{"compound": "CsCl-type PtAl", "system": "+1.5% (001) biaxial strain", "method": "DFT-r2SCAN", "electronic density of states near the Fermi level (within about 0.2 eV) [states/eV per atom]": 0.328, "strain energy Es [meV per atom]": 1.885, "direction-averaged in-plane stress σip (positive for tension) [GPa]": 0.268}